First-principles data

| Compound | Symmetry | Case | measured | Method | Result |
|---|---|---|---|---|---|
| TaOBr3 | C2/m | - | - | BSE on r2SCAN | oxygen K-edge XANES linear dichroic signal 4.33 Mb; BSE depth of the lowest-energy O K-edge XAS peak below the CBM 0.7 eV |
| wurtzite beryllium telluride | P63mc, No. 186 | - | BeTe (zinc blende, F-43m): smallest direct gap 4.1 eV (300 K, optical reflection); BeTe (zincblende, F-43m): density 5.09 g/cm³ (calculated (X-ray) density) | HSE06+D3 | calculated Eg^dir 3.67 eV; crystallographic density Dx 5.34 g cm⁻³; energy relative to competing phases 7 meV per atom |
| sulvanite-type copper vanadium telluride | P-43m, No. 215 | temperature: 900, bands: hse06, carriers: electrons, doping: 19 | - | r2SCAN's bands fitted to HSE06's (with spin-orbit coupling) | Eg used (HSE06+SOC) 1.05 eV |
| Sr2LaZnTe2 | P-3m1, No. 164 | wavelength: 633, thickness: 10 | - | DFT-r2SCAN | lowest of the three principal plasma energies 1.38 eV; median-to-maximum ratio of the plasma frequencies along the three principal axes 0.87; transparency bandwidth above the lowest plasmon energy 0.00 eV; reflectance R at λ = 633 nm 31 %; −ε1/ε2 at 633 nm 0.00; lightness L* 48 |
| ZrAg2 | P6/mmm, No. 191 | - | - | DFT-r2SCAN | magnetic moment 0.00 μB/atom |
| scheelite-type RbOsO4 | - | - | - | DFT-HSE06 | calculated Eg^dir 1.94 eV; calculated E_gap with SO coupling 1.79 eV |
| Al2Te5 | I4/m, No. 87 | temperature: 300, bands: hse06, carriers: electrons, doping: 19 | - | phonons at Γ and the response to a field (r2SCAN+rVV10) | εs (AMSET input) 19.5; ħω_po 22 meV |
| MgFe2PtO6 | R3, No. 146 | - | - | r2SCAN+U | formation energy per atom -1.67 eV/atom |